Formula, Symmetry, System, Theory, Remark, Result, measured
(110) AlMn2Zn surface, "P4/mmm, no. 123", 3.8 Å thin film, PET-OMat-S (machine-learned potential), -, surface energy γ 1.6 J/m2, -
Ir7Pt, "P-1, no. 2", -, PBE, -, a-axis length 2.747 angstrom; unit-cell parameter b 4.754 angstrom; length of lattice vector c 9.106 angstrom, -
ordered Sn0.5Si0.25Ge0.25O2, "Immm, no. 71", -, PBEsol, -, average volume per atom 10 A^3/atom, -
SSb6Se4Te4, -, "Sb-site Si (site 3 of 4) in a sheet, doped with 16.7% silicon", PBEsol+D3(BJ), doubtful: the smearing may have much effect on the result, total spin moment ms of the cell 0.002 μB; largest local magnetic moment (spin contribution) 0.000 μB, -
ordered Mg0.5Zn0.5O, "R-3m, no. 166", (0001) biaxial strain ε = -1.6% (a {111} plane of the underlying cubic structure), r2SCANh, -, computed largest gap near EF 4.110 eV; computed E_LUMO − E_HOMO 4.110 eV, "Mg0.5Zn0.5O (alloy): band gap 4.5 eV (film, metastable solid solution)"
C4CrTi4V, "C2/m, no. 12", "neutral C vacancy (next to 1 Cr, 3 Ti and 2 V), relative to the pure elements, supercell of 30 atoms", r2SCAN, doubtful: it includes the strain energy of another functional's geometry, defect formation enthalpy ΔHf 1.8 eV, -
HfN3Zr2, "Cm, no. 8", "neutral N vacancy (site 6 of 6), supercell size: 36 atoms", PBEsol, -, electronic density of states near the Fermi level (within about 0.4 eV) 0.280 states/eV per atom, -
Au2Hf, "I4/mmm, no. 139", "Hf-site Al, 1-in-9 replacement", PBEsol, -, electronic density of states near the Fermi level (within about 0.4 eV) 0.366 states/eV per atom, -